Crystal & Space group & System & experimental value & Method & Result \\
\hline
CsSrI3 & Cmcm & - & CsSrI3 (Cmcm): density = 4.25 g/cm³ (single crystal, Eu-doped) & r2SCAN+rVV10 & crystal density 4.29 g/cm^3; ΔE vs. competing phases 0 meV/atom; cohesive energy 3.33 eV atom⁻¹ \\
Ru$_2$ThP$_2$ & #139 & - & - & r2SCAN+rVV10 & crystal density 9.86 g/cm^3; ΔE vs. competing phases 64 meV/atom; cohesive energy 6.45 eV atom⁻¹; DOS at E$_F$ 0.52 per eV per atom \\
Rh2O3(II)-type In$_2$O$_3$ & - & - & In2O3 (Ia-3): cohesive energy = 4.49 eV per atom; In2O3 (bcc, Ia-3): density = 7.18 g/cm³ & r2SCAN & crystal density 7.47 g/cm^3; ΔE vs. competing phases 39 meV/atom; cohesive energy 4.48 eV atom⁻¹ \\
Ca$_3$Li$_4$Si$_2$N$_6$ & #12 & - & - & r2SCAN & crystal density 2.86 g/cm^3; cohesive energy 4.53 eV atom⁻¹ \\
Cu$_3$RbS$_2$ & #12 & - & - & r2SCAN & crystal density 5.06 g/cm^3; ΔE vs. competing phases 39 meV/atom; cohesive energy 3.62 eV atom⁻¹ \\
AgLi$_5$O$_3$ & #11 & - & - & r2SCAN & crystal density 3.61 g/cm^3; cohesive energy 3.80 eV atom⁻¹ \\
ZnCuNi$_3$Sr & #187 & - & - & r2SCAN & crystal density 7.28 g/cm^3; ΔE vs. competing phases 17 meV/atom; cohesive energy 3.62 eV atom⁻¹; DOS at E$_F$ 0.58 per eV per atom \\
Ru$_2$Si & #62 & - & density = 9.749 g/cm³ (X-ray) & r2SCAN & crystal density 9.81 g/cm^3; ΔE vs. competing phases 39 meV/atom; cohesive energy 6.15 eV atom⁻¹; DOS at E$_F$ 0.73 per eV per atom \\
Ba2CaBiO6 & R-3 & - & - & r2SCAN & crystal density 6.37 g/cm^3; ΔE vs. competing phases 69 meV/atom; cohesive energy 4.80 eV atom⁻¹; DOS at E$_F$ 0.59 per eV per atom \\
Ga$_2$Ir$_2$Ba$_3$ & #12 & - & - & r2SCAN & crystal density 7.60 g/cm^3; cohesive energy 4.16 eV atom⁻¹; DOS at E$_F$ 0.66 per eV per atom \\
Pt3P2 & Pccn & - & - & r2SCAN & crystal density 13.24 g/cm^3; ΔE vs. competing phases 77 meV/atom; cohesive energy 5.24 eV atom⁻¹; DOS at E$_F$ 0.29 per eV per atom \\
α-As$_2$Se$_3$ & - & - & density = 4.85 g/cm³ (monoclinic, single crystal, 293 K); As2Se3 (phase not stated): cohesive energy = 2.93 eV per atom (heats of formation) & r2SCAN+rVV10 & crystal density 4.91 g/cm^3; ΔE vs. competing phases -34 meV/atom; cohesive energy 2.98 eV atom⁻¹ \\
BiBa$_3$N & #221 & - & - & r2SCAN+rVV10 & crystal density 6.30 g/cm^3; ΔE vs. competing phases 62 meV/atom; cohesive energy 3.83 eV atom⁻¹ \\
GaAlS3 & Cc & - & - & r2SCAN & crystal density 2.92 g/cm^3; ΔE vs. competing phases 9 meV/atom; cohesive energy 4.08 eV atom⁻¹ \\
VPbO$_3$Cl & #12 & - & - & r2SCAN+rVV10 & crystal density 5.85 g/cm^3; ΔE vs. competing phases 51 meV/atom; cohesive energy 5.07 eV atom⁻¹ \\
SnPtHf & #216 & - & - & r2SCAN & crystal density 12.80 g/cm^3; ΔE vs. competing phases -231 meV/atom; cohesive energy 6.19 eV atom⁻¹ \\
CsKSi2H6 & R-3m & - & - & PBE & crystal density 1.79 g/cm^3; ΔE vs. competing phases 17 meV/atom; cohesive energy 2.56 eV atom⁻¹ \\
ZrSrN$_2$ & #166 & - & - & r2SCAN & crystal density 5.89 g/cm^3; ΔE vs. competing phases -85 meV/atom; cohesive energy 5.83 eV atom⁻¹ \\
alpha-Bi$_2$Mg$_3$ & #164 & - & density = 5.945 g/cm³ (298 K) & r2SCAN & crystal density 5.84 g/cm^3; ΔE vs. competing phases 7 meV/atom; cohesive energy 2.26 eV atom⁻¹ \\
Tc4NiC2 & C2/m & - & - & r2SCAN & crystal density 9.89 g/cm^3; ΔE vs. competing phases 139 meV/atom; cohesive energy 6.36 eV atom⁻¹; DOS at E$_F$ 0.58 per eV per atom \\
Th2Ge2Te & I4/mmm & - & - & r2SCAN+rVV10 & crystal density 9.22 g/cm^3; cohesive energy 5.58 eV atom⁻¹; DOS at E$_F$ 0.687 per eV per atom \\
Zn2GaSe3Br & P1 & - & - & r2SCAN+rVV10 & crystal density 5.04 g/cm^3; ΔE vs. competing phases 17 meV/atom; cohesive energy 3.10 eV atom⁻¹ \\
Cu$_8$Ca$_4$H & #6 & spin polarisation off & - & r2SCAN & crystal density 5.04 g/cm^3; cohesive energy 3.31 eV atom⁻¹; DOS at E$_F$ 0.396 per eV per atom \\
TlAlSi2P4 & P-42m & - & - & r2SCAN+rVV10 & crystal density 3.14 g/cm^3; ΔE vs. competing phases 368 meV/atom; cohesive energy 3.68 eV atom⁻¹ \\
AuPtBa & #194 & - & - & r2SCAN+rVV10 & crystal density 11.05 g/cm^3; ΔE vs. competing phases 115 meV/atom; cohesive energy 4.76 eV atom⁻¹; DOS at E$_F$ 0.37 per eV per atom \\
SnZnF$_4$ & #15 & - & - & r2SCAN & crystal density 5.12 g/cm^3; ΔE vs. competing phases 61 meV/atom; cohesive energy 3.81 eV atom⁻¹ \\
α-MoB$_2$ & #191 & - & density = 7.8 g/cm³ (hexagonal) & r2SCAN & crystal density 7.45 g/cm^3; ΔE vs. competing phases 177 meV/atom; DOS at E$_F$ 0.49 per eV per atom \\
SnInF$_3$ & #19 & - & - & r2SCAN & crystal density 4.79 g/cm^3; ΔE vs. competing phases 76 meV/atom; cohesive energy 3.80 eV atom⁻¹ \\
Na3NO4 & P21 & - & - & r2SCAN & crystal density 2.78 g/cm^3; ΔE vs. competing phases 30 meV/atom; cohesive energy 3.54 eV atom⁻¹ \\
CaSc3Ge4 & Pmm2 & - & - & r2SCAN & crystal density 4.76 g/cm^3; cohesive energy 4.51 eV atom⁻¹; DOS at E$_F$ 0.494 per eV per atom \\
LaPt2 & P63/mmc & - & - & r2SCAN & crystal density 14.55 g/cm^3; ΔE vs. competing phases 83 meV/atom; cohesive energy 6.18 eV atom⁻¹; DOS at E$_F$ 0.59 per eV per atom \\
AlAu$_2$ & #225 & - & - & r2SCAN+rVV10 & crystal density 12.86 g/cm^3; ΔE vs. competing phases 42 meV/atom; cohesive energy 4.06 eV atom⁻¹; DOS at E$_F$ 0.32 per eV per atom \\